Calculated properties

## amorphous SiO2 surface with 4.1 OH groups per nm², band of the Si-O stretch of OH bonded to Si (mixed with the motion of the slab's own bonds; the lower in wavenumber of 2 such; 2 modes per cell) at the reacting site after the step O-H* + O-HfBr3* → (O)2HfBr2* + HBr (earlier: HfBr4 binds at O-H and loses Br as HBr), slab model with a cell area of 1.5 nm²
r2SCAN+rVV10 results
remark: such values missed their lab check in r2SCAN+rVV10; one small patch, and a learned potential made the glass; the product may have lower forms
harmonic wavenumber (intensity-weighted mean): 962 cm-1
harmonic wavenumber with D in place of H: 940 cm-1